{"formula": "Cs2CaZn2S4", "sg": "C2/m", "xc": "r2SCAN+rVV10", "CBM effective mass [m₀]": 0.43}
{"formula": "KNaPb2Cl6", "sg": "R3", "xc": "HSE06", "calculated min. direct gap [eV]": 4.35, "calculated band-gap energy (incl. SOC) [eV]": 3.18, "calculated minimum direct band gap with spin-orbit coupling [eV]": 3.21}
{"formula": "SnSb2O6", "sg": "P-31m", "xc": "r2SCAN", "V/N [A^3/atom]": 14.3}
{"formula": "TiPd9Cu2", "sg": "P4/mmm", "xc": "r2SCAN", "B0 [GPa]": 181}
{"formula": "FeCo2", "sg": "I4/mmm", "xc": "r2SCAN", "L* value": 75, "CIELAB a* (+ red, − green)": 6, "CIELAB b*": 0.00, "CIELAB chroma C*": 6}
{"formula": "Dy2Ni2Sn", "sg": "P4/mbm", "xc": "r2SCAN", "ε′(633 nm)": -2.8, "dielectric loss factor ε″ at 633 nm wavelength": 19}
{"formula": "ZrTa2Si", "sg": "Cmcm", "xc": "r2SCAN", "total DOS at the Fermi energy calculated with SOC [per eV per atom]": 0.59, "cohesive energy including spin-orbit coupling [eV per atom]": 6.83}
{"formula": "NbPt5Al", "sg": "P4/mmm", "xc": "r2SCAN", "principal component of the electric field gradient at the niobium site [×10²¹ V/m²]": 1.07, "electric field gradient asymmetry η at the niobium nucleus": 0.00, "absolute value of eQV_zz/h at the niobium nucleus [MHz]": 8.29, "frequency of the uppermost Nb NQR line [MHz]": 1.38, "principal component of the electric field gradient at the aluminum site [×10²¹ V/m²]": 0.24, "electric field gradient asymmetry η at the aluminum nucleus": 0.00}
{"formula": "Cs3In2Cl9", "sg": "R-3c", "xc": "r2SCAN+rVV10", "mean atoms-in-molecules (AIM) basin volume for Cs [Å^3]": 36.4, "mean atoms-in-molecules (AIM) basin volume for In [Å^3]": 13.8, "mean atoms-in-molecules (AIM) basin volume for Cl [Å^3]": 30.9}
{"formula": "Rb2TcCl2F4", "sg": "C2/m", "xc": "r2SCAN", "mean Bader charge on rubidium atoms [e]": 0.90, "mean Bader charge on technetium atoms [e]": 2.21, "mean Bader charge on chlorine atoms [e]": -0.61, "mean Bader charge on fluorine atoms [e]": -0.70}
{"formula": "La2RhCuAs2O2", "sg": "P-4m2", "xc": "r2SCAN", "imaginary part of the interband dielectric function at 3 eV": 7.4, "imaginary part of the interband dielectric function at 5 eV": 6.7}
{"formula": "BiCuSnTe3", "sg": "P2_1/m", "xc": "r2SCAN+rVV10", "Bi 6s PDOS at EF (states/eV/Bi atom)": 0.005, "Bi 6p PDOS at EF (states/eV/Bi atom)": 0.39, "Cu 3d PDOS at EF (states/eV/Cu atom)": 0.23, "Sn 5s PDOS at EF (states/eV/Sn atom)": 0.015, "Sn 5p PDOS at EF (states/eV/Sn atom)": 0.38, "Te 5s PDOS at EF (states/eV/Te atom)": 0.023}
{"formula": "Y4Ru3Pd", "sg": "P4/mmm", "xc": "r2SCAN", "Y 4d PDOS at EF (states/eV/Y atom)": 0.40, "Ru 4d PDOS at EF (states/eV/Ru atom)": 0.43, "Pd 4d PDOS at EF (states/eV/Pd atom)": 0.097}
{"formula": "BiTiTaO6", "sg": "P-31c", "xc": "HSE06", "calculated electronic band gap [eV]": 2.98}
{"formula": "C10H20I8S4", "sg": "P-1", "xc": "r2SCAN with spin–orbit coupling", "magnitude of the valence-band spin splitting [meV]": 0.00, "k-linear spin-splitting coefficient of the valence band [eV Å]": 0.00, "SOC-induced conduction-band spin splitting [meV]": 0.00, "CB spin-splitting coefficient α [eV Å]": 0.00}
{"formula": "CaMoO3", "sg": "P21/c", "xc": "r2SCAN+U", "C46 [GPa]": 1.5}
{"formula": "La2ZnS4", "sg": "Pnma", "xc": "r2SCAN+rVV10", "shear modulus [GPa]": 18.9, "Young's modulus (Y) [GPa]": 51.3, "Poisson's ratio (μ)": 0.36, "crystal density [g/cm^3]": 4.11, "B [GPa]": 59.1, "universal anisotropy index A^U": 0.26}
{"formula": "In3(PO4)2", "sg": "I-43d", "xc": "r2SCAN", "band gap pressure coefficient [meV/GPa]": 22.9, "calculated ∂Eg/∂(ln V) [eV]": -1.87, "calculated rate of change of the minimum vertical gap with the natural logarithm of volume [eV]": -1.87, "B [GPa]": 81.5}
{"formula": "Ba2CaPt4Ga3", "sg": "P-4m2", "xc": "r2SCAN", "Ba 5p electron count per atom (filled states)": 5.9, "occupied Ba 5p band center relative to the Fermi level [eV]": -13.59, "Pt 5d electron count per atom (filled states)": 9.2, "occupied Pt 5d band center relative to the Fermi level [eV]": -3.24, "Ga 4s electron count per atom (filled states)": 1.4, "occupied Ga 4s band center relative to the Fermi level [eV]": -6.51}
{"formula": "Cs2AuHCl6", "sg": "I4/mmm", "xc": "r2SCAN+rVV10", "absolute value of eQV_zz/h at the hydrogen nucleus [MHz]": 0.031, "frequency of the uppermost H NQR line [MHz]": 0.023}
{"formula": "TlAgZrCl6", "sg": "P-31c", "xc": "HSE06", "calculated min. direct gap [eV]": 3.58, "calculated band-gap energy (incl. SOC) [eV]": 3.37, "calculated minimum direct band gap with spin-orbit coupling [eV]": 3.51}
{"formula": "Tl2Ag2SnTe4", "sg": "Fmm2", "xc": "r2SCAN+rVV10", "principal component of the electric field gradient at the thallium site [×10²¹ V/m²]": -4.67, "electric field gradient asymmetry η at the thallium nucleus": 0.79, "principal component of the electric field gradient at the silver site [×10²¹ V/m²]": -2.90, "electric field gradient asymmetry η at the silver nucleus": 0.01, "principal component of the electric field gradient at the tin site [×10²¹ V/m²]": -1.25, "electric field gradient asymmetry η at the tin nucleus": 0.65}
{"formula": "NiGa2Al6", "sg": "P-62m", "xc": "r2SCAN", "spectral position of the reflectivity minimum [nm]": 510, "reflectance at the dip minimum [%]": 69}
{"formula": "PbGa2Br4", "sg": "Cmmm", "xc": "r2SCAN+rVV10", "mh* along a [m₀]": 0.28, "hole effective mass along c [m₀]": 0.29, "hole effective mass along [010] [m₀]": 0.30}
{"formula": "C18H14N2O4Zn", "sg": "C2/c", "xc": "r2SCAN+rVV10", "electron DOS effective mass [m₀]": 6.7, "electron effective density of states (Nc) at 300 K [cm⁻³]": 4.4e+20, "ΔE to next CB [eV]": 0.00, "mh* [m₀]": 14, "DOS effective mass m*_DOS (holes) [m₀]": 15, "hole effective density of states (Nv) at 300 K [cm⁻³]": 1.4e+21}
{"formula": "KEuCu2Te4", "sg": "P4mm", "xc": "r2SCAN+rVV10", "total DOS at the Fermi energy calculated with SOC [per eV per atom]": 0.46}
{"formula": "Sr2La2MgTi3O12", "sg": "P1", "xc": "r2SCAN", "CBM effective mass [m₀]": 1.10}
{"formula": "Ti2NiGa", "sg": "P4/mmm", "xc": "r2SCAN", "ε′(633 nm)": 5.9, "dielectric loss factor ε″ at 633 nm wavelength": 20}
{"formula": "Pr2O2(CN2)", "sg": "P-3m1", "xc": "r2SCAN", "remark": "4f levels left out", "calculated rate of change of the minimum vertical gap with the natural logarithm of volume [eV]": -1.50, "B [GPa]": 113}
{"formula": "DySe2", "sg": "P4/nmm", "xc": "r2SCAN", "shear modulus [GPa]": 39.9, "Young's modulus (Y) [GPa]": 103, "Poisson's ratio (μ)": 0.30, "crystal density [g/cm^3]": 7.80, "B [GPa]": 84.2, "universal anisotropy index A^U": 0.24}
{"formula": "RaCl2", "sg": "Fm-3m", "xc": "r2SCAN+rVV10", "B0 [GPa]": 32}
{"formula": "V3Ge", "sg": "P4/mmm", "xc": "r2SCAN", "Curie–Weiss temperature [K]": 326}